Calculated properties

Q: What does DFT-r2SCAN give for Y3InS6 (yttrium indium sulfide) in Pnnm?
A: The rms vibrational amplitude of S in the a direction at 298 K is 0.088 Å, the r.m.s. amplitude of vibration of sulfur parallel to the b axis at 298 K is 0.084 Å and the square root of the c-axis mean-square displacement (MSD) of S at 298 K is 0.085 Å.

Q: What does r²SCAN+U give for NiTi2O5 (nickel titanium oxide) in Cmcm?
A: The rms vibrational amplitude of O in the a direction at 298 K is 0.087 Å, the r.m.s. amplitude of vibration of oxygen parallel to the b axis at 298 K is 0.074 Å and the square root of the c-axis mean-square displacement (MSD) of O at 298 K is 0.075 Å.

Task: estimate the DFT-r2SCAN result for KCo2Se2 (potassium cobalt selenide) in I4/mmm.
Answer: square root of the c-axis mean-square displacement (MSD) of K at 298 K 0.159 Å, root-mean-square displacement of potassium perpendicular to the c axis at 298 K 0.136 Å, square root of the c-axis mean-square displacement (MSD) of Co at 298 K 0.118 Å, root-mean-square displacement of cobalt perpendicular to the c axis at 298 K 0.098 Å, square root of the c-axis mean-square displacement (MSD) of Se at 298 K 0.104 Å and root-mean-square displacement of selenium perpendicular to the c axis at 298 K 0.099 Å

Q: What does DFT-r2SCAN give for CsCuO2 (cesium copper oxide) in Cmcm?
A: The rms vibrational amplitude of O in the a direction at 298 K is 0.199 Å, the r.m.s. amplitude of vibration of oxygen parallel to the b axis at 298 K is 0.124 Å and the square root of the c-axis mean-square displacement (MSD) of O at 298 K is 0.096 Å.

Q: What does r²SCAN+U give for K2Mn(SeO3)2 in R-3m?
A: The square root of the c-axis mean-square displacement (MSD) of K at 298 K is 0.116 Å, the root-mean-square displacement of potassium perpendicular to the c axis at 298 K is 0.153 Å, the square root of the c-axis mean-square displacement (MSD) of Mn at 298 K is 0.105 Å, the root-mean-square displacement of manganese perpendicular to the c axis at 298 K is 0.092 Å, the square root of the c-axis mean-square displacement (MSD) of Se at 298 K is 0.095 Å and the root-mean-square displacement of selenium perpendicular to the c axis at 298 K is 0.092 Å.

Task: estimate the DFT-r2SCAN result for Np(P2S6)2 in I4_1/a.
Answer: square root of the c-axis mean-square displacement (MSD) of Np at 298 K 0.092 Å, root-mean-square displacement of neptunium perpendicular to the c axis at 298 K 0.134 Å, square root of the c-axis mean-square displacement (MSD) of P at 298 K 0.105 Å, root-mean-square displacement of phosphorus perpendicular to the c axis at 298 K 0.146 Å, square root of the c-axis mean-square displacement (MSD) of S at 298 K 0.134 Å and root-mean-square displacement of sulfur perpendicular to the c axis at 298 K 0.171 Å

Q: What does DFT-r2SCAN give for Ba2Sc2(B2O5)(BO3)2 in C2/c?
A: The rms vibrational amplitude of B in the a direction at 298 K is 0.078 Å, the r.m.s. amplitude of vibration of boron parallel to the b axis at 298 K is 0.081 Å, the square root of the c-axis mean-square displacement (MSD) of B at 298 K is 0.085 Å, the rms vibrational amplitude of O in the a direction at 298 K is 0.102 Å, the r.m.s. amplitude of vibration of oxygen parallel to the b axis at 298 K is 0.098 Å and the square root of the c-axis mean-square displacement (MSD) of O at 298 K is 0.116 Å.

Q: What does r²SCAN+rVV10 give for CsHg2Br5 in P21/m?
A: The rms vibrational amplitude of Cs in the a direction at 298 K is 0.231 Å, the r.m.s. amplitude of vibration of cesium parallel to the b axis at 298 K is 0.179 Å, the square root of the c-axis mean-square displacement (MSD) of Cs at 298 K is 0.185 Å, the rms vibrational amplitude of Hg in the a direction at 298 K is 0.173 Å, the r.m.s. amplitude of vibration of mercury parallel to the b axis at 298 K is 0.239 Å and the square root of the c-axis mean-square displacement (MSD) of Hg at 298 K is 0.228 Å.

Task: estimate the r²SCAN+U result for Cr3BO6 in Pnma.
Answer: rms vibrational amplitude of O in the a direction at 298 K 0.061 Å, r.m.s. amplitude of vibration of oxygen parallel to the b axis at 298 K 0.063 Å and square root of the c-axis mean-square displacement (MSD) of O at 298 K 0.062 Å

Task: estimate the r²SCAN+U result for AlCr2VO6 in R3.
Answer: square root of the c-axis mean-square displacement (MSD) of Al at 298 K 0.058 Å, root-mean-square displacement of aluminum perpendicular to the c axis at 298 K 0.056 Å, square root of the c-axis mean-square displacement (MSD) of Cr at 298 K 0.052 Å, root-mean-square displacement of chromium perpendicular to the c axis at 298 K 0.051 Å, square root of the c-axis mean-square displacement (MSD) of V at 298 K 0.055 Å and root-mean-square displacement of vanadium perpendicular to the c axis at 298 K 0.053 Å

Task: estimate the r²SCAN+U result for rhodonite (MnSiO3) in P-1.
Answer: rms vibrational amplitude of Mn in the a direction at 298 K 0.092 Å, r.m.s. amplitude of vibration of manganese parallel to the b axis at 298 K 0.090 Å, square root of the c-axis mean-square displacement (MSD) of Mn at 298 K 0.090 Å, rms vibrational amplitude of Si in the a direction at 298 K 0.071 Å, r.m.s. amplitude of vibration of silicon parallel to the b axis at 298 K 0.073 Å and square root of the c-axis mean-square displacement (MSD) of Si at 298 K 0.070 Å

Q: What does r²SCAN+U give for Ba2SrFe2O6 (barium strontium iron oxide) in I4/mmm?
A: The square root of the c-axis mean-square displacement (MSD) of O at 298 K is 0.090 Å and the root-mean-square displacement of oxygen perpendicular to the c axis at 298 K is 0.083 Å.

Task: estimate the DFT-r2SCAN result for La2B8O15 in P2/c.
Answer: rms vibrational amplitude of O in the a direction at 298 K 0.065 Å, r.m.s. amplitude of vibration of oxygen parallel to the b axis at 298 K 0.065 Å and square root of the c-axis mean-square displacement (MSD) of O at 298 K 0.071 Å

Task: estimate the r²SCAN+U result for Mg2VO3 (magnesium vanadium oxide) in P-3m1.
Answer: square root of the c-axis mean-square displacement (MSD) of Mg at 298 K 0.064 Å, root-mean-square displacement of magnesium perpendicular to the c axis at 298 K 0.063 Å, square root of the c-axis mean-square displacement (MSD) of V at 298 K 0.053 Å, root-mean-square displacement of vanadium perpendicular to the c axis at 298 K 0.058 Å, square root of the c-axis mean-square displacement (MSD) of O at 298 K 0.063 Å and root-mean-square displacement of oxygen perpendicular to the c axis at 298 K 0.064 Å

Q: What does r²SCAN+U give for NiVO4 (nickel vanadium oxide) in C2/m?
A: The rms vibrational amplitude of Ni in the a direction at 298 K is 0.060 Å, the r.m.s. amplitude of vibration of nickel parallel to the b axis at 298 K is 0.056 Å, the square root of the c-axis mean-square displacement (MSD) of Ni at 298 K is 0.072 Å, the rms vibrational amplitude of V in the a direction at 298 K is 0.058 Å, the r.m.s. amplitude of vibration of vanadium parallel to the b axis at 298 K is 0.064 Å and the square root of the c-axis mean-square displacement (MSD) of V at 298 K is 0.073 Å.

Task: estimate the r²SCAN+U+rVV10 result for TlMo2O2Cl7 in Pmmn.
Answer: rms vibrational amplitude of Tl in the a direction at 298 K 0.202 Å, r.m.s. amplitude of vibration of thallium parallel to the b axis at 298 K 0.222 Å, square root of the c-axis mean-square displacement (MSD) of Tl at 298 K 0.191 Å, rms vibrational amplitude of Mo in the a direction at 298 K 0.131 Å, r.m.s. amplitude of vibration of molybdenum parallel to the b axis at 298 K 0.118 Å and square root of the c-axis mean-square displacement (MSD) of Mo at 298 K 0.144 Å

Q: What does DFT-r2SCAN give for Na2HPO4·H2O in P-1?
A: The rms vibrational amplitude of Na in the a direction at 298 K is 0.125 Å, the r.m.s. amplitude of vibration of sodium parallel to the b axis at 298 K is 0.127 Å, the square root of the c-axis mean-square displacement (MSD) of Na at 298 K is 0.133 Å, the rms vibrational amplitude of H in the a direction at 298 K is 0.168 Å, the r.m.s. amplitude of vibration of hydrogen parallel to the b axis at 298 K is 0.162 Å and the square root of the c-axis mean-square displacement (MSD) of H at 298 K is 0.173 Å.

Task: estimate the r²SCAN+U result for CaZnFe(AsO4)2(O2) in P-1.
Answer: rms vibrational amplitude of Ca in the a direction at 298 K 0.107 Å, r.m.s. amplitude of vibration of calcium parallel to the b axis at 298 K 0.111 Å, square root of the c-axis mean-square displacement (MSD) of Ca at 298 K 0.133 Å, rms vibrational amplitude of Zn in the a direction at 298 K 0.090 Å, r.m.s. amplitude of vibration of zinc parallel to the b axis at 298 K 0.108 Å and square root of the c-axis mean-square displacement (MSD) of Zn at 298 K 0.109 Å

Task: estimate the DFT-r2SCAN result for Ba4Ir3O10 (barium iridium oxide) in P2_1/c.
Answer: rms vibrational amplitude of O in the a direction at 298 K 0.093 Å, r.m.s. amplitude of vibration of oxygen parallel to the b axis at 298 K 0.102 Å and square root of the c-axis mean-square displacement (MSD) of O at 298 K 0.094 Å

Task: estimate the r²SCAN+rVV10 result for Cd3TeS2 in Fdd2.
Answer: rms vibrational amplitude of Cd in the a direction at 298 K 0.148 Å, r.m.s. amplitude of vibration of cadmium parallel to the b axis at 298 K 0.143 Å, square root of the c-axis mean-square displacement (MSD) of Cd at 298 K 0.144 Å, rms vibrational amplitude of Te in the a direction at 298 K 0.134 Å, r.m.s. amplitude of vibration of tellurium parallel to the b axis at 298 K 0.129 Å and square root of the c-axis mean-square displacement (MSD) of Te at 298 K 0.132 Å

Q: What does DFT-r2SCAN give for Al4As2O9 in Pbam?
A: The rms vibrational amplitude of Al in the a direction at 298 K is 0.063 Å, the r.m.s. amplitude of vibration of aluminum parallel to the b axis at 298 K is 0.064 Å, the square root of the c-axis mean-square displacement (MSD) of Al at 298 K is 0.058 Å, the rms vibrational amplitude of As in the a direction at 298 K is 0.062 Å, the r.m.s. amplitude of vibration of arsenic parallel to the b axis at 298 K is 0.062 Å and the square root of the c-axis mean-square displacement (MSD) of As at 298 K is 0.065 Å.

Q: What does r²SCAN+rVV10 give for ZnSnSbP in I212121?
A: The rms vibrational amplitude of Zn in the a direction at 298 K is 0.116 Å, the r.m.s. amplitude of vibration of zinc parallel to the b axis at 298 K is 0.115 Å, the square root of the c-axis mean-square displacement (MSD) of Zn at 298 K is 0.113 Å, the rms vibrational amplitude of Sn in the a direction at 298 K is 0.102 Å, the r.m.s. amplitude of vibration of tin parallel to the b axis at 298 K is 0.101 Å and the square root of the c-axis mean-square displacement (MSD) of Sn at 298 K is 0.099 Å.

Q: What does r²SCAN+rVV10 give for Sr6Te3Se2S in C2/m?
A: The rms vibrational amplitude of Se in the a direction at 298 K is 0.099 Å, the r.m.s. amplitude of vibration of selenium parallel to the b axis at 298 K is 0.098 Å, the square root of the c-axis mean-square displacement (MSD) of Se at 298 K is 0.099 Å, the rms vibrational amplitude of S in the a direction at 298 K is 0.101 Å, the r.m.s. amplitude of vibration of sulfur parallel to the b axis at 298 K is 0.103 Å and the square root of the c-axis mean-square displacement (MSD) of S at 298 K is 0.104 Å.

Q: What does DFT-r2SCAN give for LiH2PO4 in Pna21?
A: The rms vibrational amplitude of P in the a direction at 298 K is 0.104 Å, the r.m.s. amplitude of vibration of phosphorus parallel to the b axis at 298 K is 0.096 Å, the square root of the c-axis mean-square displacement (MSD) of P at 298 K is 0.095 Å, the rms vibrational amplitude of O in the a direction at 298 K is 0.131 Å, the r.m.s. amplitude of vibration of oxygen parallel to the b axis at 298 K is 0.118 Å and the square root of the c-axis mean-square displacement (MSD) of O at 298 K is 0.121 Å.